Cu4FeZn5 in No. 123; DFT (r2SCAN); Fe-3d N(EF) per eV per Fe atom: 0.72; Cu-3d N(EF) per eV per Cu atom: 0.070; Zn-3d N(EF) per eV per Zn atom: 0.008
AuCl6K2Sb in No. 1; r2SCAN+rVV10; hole mass 11° off the (010) normal: 0.93 m_e; effective hole mass along a direction tilted 17° from the c axis: 3.3 m_e; hole effective mass at 13° from the a axis: 9.7 m_e